First-principles data

| Formula | Symmetry | System | Theory | Remark | Calculated direct band gap [eV] | lab value |
|---|---|---|---|---|---|---|
| K2SnBrClI4 | I4mm | - | PBE | - | 0.408 | - |
| Hf3Zr2O10 | R-3m | at 12 GPa | PBEsol | - | 3.774 | - |
| Ga₃As₂Sb | Imm2, #44 | -0.75% biaxial strain in the (001) plane | PBE | - | 0.182 | - |
| Sb₂TeSe | P3m1, #156 | - | rVV10 | doubtful: the gap is so narrow that the bands may be crossed or inverted | 0.156 | - |
| Sc₂O₃ | P-3m1, #164 | - | PW91 | - | 3.928 | Sc2O3 (Ia-3): band gap 6.0 eV (approximate) |
| Cu₂InAlO₄ | P-3m1, #164 | -1.5% uniaxial strain along [0001], other dimensions held | HSE06 | - | 3.325 | - |
| GaAlSb₂ | Pmc2₁, #26 | +1.8% shear strain between [100] and [010] | MS2 | - | 0.677 | - |
| CaZrO₃ | P4mm, #99 | - | HSE06@PBE | - | 5.635 | - |